Simulation summary

We ran HSE06 on r2SCAN+rVV10 geometries on Zr dopant on the Hf site at the 180° (110) domain wall in orthorhombic Pca2_1 Hf0.5Zr0.5O2 (with the tetragonal pattern reversed and the polar layers in register, cations ordered in planes that alternate along c, charge 0, defect at (0.5, 0.5, 0) of the non-polar parent's cell, one defect per 74 Å² of wall) (remark: not checked against measurements) and found that its defect–domain-wall binding energy (positive = attractive) is 0.020 eV and its magnitude of the energy change of the defect from one domain to the other is 0.001 eV.